First-principles data

cubic Cd2Sb2O7 (space group Fd-3m) / r2SCAN meta-GGA / average volume per atom 12.4 Å³ per atom
orthorhombic ZnHg2S3 (space group Cmc21) / HSE06 hybrid DFT / average volume per atom 23.7 Å³ per atom